transition-state theory on rev-vdW-DF2//r²SCAN+rVV10 run on W(110) (clean surface), reaction Si2Cl6 → Si(SiCl3)Cl2* + Cl* at a full inhibitor layer of (dimethylamino)trimethylsilane (bound by SiMe3(NMe2) → SiC5H14N* + ½ H2; 2.0 per nm²), less one molecule per cell,, 1.48 nm² slab cell, gas phase at 10 Pa (remark: not checked against measurements; an unconfirmed saddle; other bonds change too; with estimated vibrations) finished: log10 of the backward rate constant (s⁻¹) at 400 °C = -1.3, base-10 logarithm of the reactive sticking coefficient, 400 °C = 0.0